## bare (0001) face of ruthenium, reaction HfCp(NMe2)3 → C11H22HfN3* + H* (by C-H scission; HfCp(NMe2)3 = (cyclopentadienyl)tris(dimethylamido)hafnium) at a full inhibitor layer of iodoethane (bound by EtI → C2H4* + I* + ½ H2; 2.5 per nm²), 1.57 nm² surface unit cell
optB88-vdW//r2SCAN+rVV10 results
remark: not checked against measurements; a product has no bond to the surface, and might desorb
reaction energy (from the separated reactants to the adsorbed products): -0.33 eV

## MoHI3 + H → MoI3 + H2 reaction with all species adsorbed on Mo(110)
optB88-vdW//rev-vdW-DF2 results
remark: this method puts whole depositions too far uphill; a bond is so stretched that an adsorbate may be little more than its pieces
reaction energy (each species adsorbed separately): 0.88 eV